formula & space group & case & theory & density of states within about 0.4 eV of the Fermi energy [states/eV per atom] \\
\hline
SrCa$_{2}$Zn$_{2}$ & C2/m & sodium incorporated on the strontium sublattice, on 1 of 5 sublattice sites & HSE06 hybrid DFT & 0.686 \\